Computed values

Mg₂RuH₂ (I4/mmm, no. 139) by r²SCAN => net magnetic moment 0.00 μB per atom
Nd2CBr2 (P-3m1) by r2SCAN+rVV10 => formation energy -1.41 eV per atom